TiAuAg$_2$ in No. 139
functional: PBEsol
remark: without LO-TO splitting
highest-frequency Γ mode without LO–TO splitting: 221 cm⁻¹

TiMo$_3$S$_6$Te$_2$ in No. 156
functional: r2SCAN+D3(BJ)
remark: without LO-TO splitting
highest-frequency Γ mode without LO–TO splitting: 445 cm⁻¹

BeZn$_4$S$_3$Te$_2$ in No. 160, +1% (10$\bar{1}$0) biaxial strain
functional: PBEsol
remark: without LO-TO splitting
highest-frequency Γ mode without LO–TO splitting: 495 cm⁻¹

Cd$_2$Pb$_2$SSe$_3$ in No. 156
functional: r2SCAN
remark: without LO-TO splitting
highest-frequency Γ mode without LO–TO splitting: 215 cm⁻¹